Crystal & Space group & Theory & Remark & Top optical phonon [cm-1] \\
\hline
BiSb3Se4Te2 & Cm & rVV10 & without LO-TO splitting & 173 \\
BaIr2Sn2 & I4/mmm, #139 & PBEsol & without LO-TO splitting & 208 \\
TiVAs & P4/nmm & PBEsol & without LO-TO splitting & 316 \\
Mg4GaSn5 & P4/mmm, #123 & PET-OMat-S (machine-learned potential) & without LO-TO splitting & 187 \\
K2NaBi & P63/mmc & PBEsol & without LO-TO splitting & 147 \\
BaAu2Sn & R-3m & MACE-MPA-0 (machine-learned potential) & without LO-TO splitting & 114 \\
In5P2Sb3 & Immm, #71 & PBEsol & without LO-TO splitting & 224 \\
Cs2TeO2F4 & C2/m & PBEsol & without LO-TO splitting & 807 \\
Ba2CdP2 & Cmc21 & PBEsol & without LO-TO splitting & 245 \\
BaRu2BP & I4mm, #107 & r2SCAN & without LO-TO splitting & 531 \\
KVCl6 & F-43m, #216 & PBEsol & without LO-TO splitting & 345 \\
La2NiAu2 & C2/m, #12 & PBEsol & without LO-TO splitting & 179 \\
Mg2Pd3Sn2 & R3m & PBEsol & without LO-TO splitting & 268 \\
Pt2Au2Cu3 & P-1, #2 & EAM (force field) & without LO-TO splitting & 210 \\
NiAgCu2 & R-3m, #166 & EAM (force field) & without LO-TO splitting & 262 \\
MoMnFeGa & F-43m & r2SCAN & without LO-TO splitting & 303 \\
MgHg2Te3 & Cmc21, #36 & MACE-MPA-0 (machine-learned potential) & without LO-TO splitting & 225 \\
MgAgCuIn & F-43m, #216 & PET-OMat-S (machine-learned potential) & without LO-TO splitting & 207 \\
Sr2HfTe4 & Pbam, #55 & PBEsol & without LO-TO splitting & 165 \\
CuInSn & F-43m, #216 & PET-OMAD-S (machine-learned potential) & without LO-TO splitting & 143 \\
TaNb2O6 & P42/mnm, #136 & PBEsol & without LO-TO splitting & 821 \\
Mg5Hf3 & P4/mmm, #123 & PBEsol & without LO-TO splitting & 242 \\
GdVO3 & Pnma, #62 & PET-OMat-S (machine-learned potential) & not the ground state; without LO-TO splitting & 655 \\
K2MnI5 & I4mm & SevenNet-l3i5 (machine-learned potential) & without LO-TO splitting & 176 \\